First-principles data

- Ba2Au5Al5 [Amm2]: r2SCAN elastic modulus c44 40.7 GPa, elastic modulus c55 45.3 GPa, elastic modulus c66 39.1 GPa
- C2H10As2N2O4 [C2/c]: r2SCAN+rVV10 elastic modulus c44 8.5 GPa, elastic modulus c55 6.0 GPa, elastic modulus c66 9.2 GPa, elastic modulus c15 0.2 GPa, elastic modulus c25 1.9 GPa, elastic modulus c35 3.0 GPa